{"compound": "Al3Pt", "space_group": "#11", "method": "r2SCAN meta-GGA", "density of states within about 0.2 eV of the Fermi level [states/eV per atom]": 0.300}